First-principles data

r2SCAN+rVV10 gives the band of the O-H stretch of hydrogen-bonded OH bonded to Si (one mode per cell) at the reacting site before the step O-H* + O-HfCl3* → (O)2HfCl2* + HCl (earlier: HfCl4 binds at O-H and loses Cl as HCl) on amorphous SiO₂ with a surface OH density of 4.1 nm⁻² (simulation cell of 1.5 nm²) (remark: such values missed their lab check in r2SCAN+rVV10; one small patch, and a learned potential made the glass) a vibrational frequency in the harmonic approximation of 3529 cm^-1 and a harmonic vibrational frequency upon H-to-D isotopic substitution of 2575 cm^-1. rev-vdW-DF2 gives the band of the Si-H stretch of SiH bonded to four Si (one mode per cell) at the reacting site after the step SiH3CH3(g) → SiH2CH3* + H* (at an adatom and the nearest rest atom (bare Si and bare Si)) on clean Si(111)-2×2 with adatoms (simulation cell of 1.5 nm²) (remark: the product may have lower forms) a vibrational frequency in the harmonic approximation of 2031 cm^-1.